DFT results

compound	case	functional	remark	bulk energy of the parent phase with respect to monoclinic P21/c bulk [meV per cation]
a free-standing (110) film of 5 cation layers cut from tetragonal (P42/nmc) ZrO2	indexed on a 3.6 × 3.6 × 5.2 Å cell, bare, held to its symmetry	HSE06 on r2SCAN+rVV10 geometries	not checked against measurements	95.3
unsupported 5-cation-layer (111) slab cleaved from ferroelectric o-Hf0.5Zr0.5O2 (Pca21)	polar axis: c, ordering: alternate Hf/Zr planes, surface substitution: O → NH, count on each face: 2 per 45 Å² cell	r2SCAN+rVV10	not checked against measurements	38.7
unsupported 2-cation-layer (100) slab cleaved from ferroelectric o-HfO2 (Pca21)	polar axis ∥ c, uncapped, with in-plane lattice relaxation, areas quoted as cut	LDA on r2SCAN+rVV10 geometries	not checked against measurements	48.6